Calculated properties

rhombohedral Ca4Ag3Bi (R-3m, #166) was studied in DFT-r2SCAN, where its energy of formation equals -0.48 eV/atom.
monoclinic ordered Hf0.5Ti0.5WAs2 (Cm, #8) was studied in DFT-PBEsol, where its energy of formation equals -0.49 eV/atom.
IrBiS (P213) was studied in DFT-HSE06, where its energy of formation equals -0.41 eV/atom.
Within DFT-PBEsol, Sc8Pt4Cu2ZnCd (P2/m) is found to have an energy of formation of -0.79 eV/atom.
Within optB88-vdW, monoclinic La3NTeSe (P21/m, #11) (remark: doubtful: it includes the strain energy of another functional's geometry) is found to have an energy of formation of -1.66 eV/atom.
Within DFT-r2SCAN, monoclinic La2Ag2O5 (C2/m, #12) is found to have an energy of formation of -2.17 eV/atom.
MoWNi6Ga4 (I4/mmm) was studied in TM (remark: doubtful: it includes the strain energy of another functional's geometry), where its energy of formation equals -0.30 eV/atom.
Within DFT (LDA), cubic Ta4SiSe8 (F-43m, #216) (remark: doubtful: it includes the strain energy of another functional's geometry) is found to have an energy of formation of -0.64 eV/atom.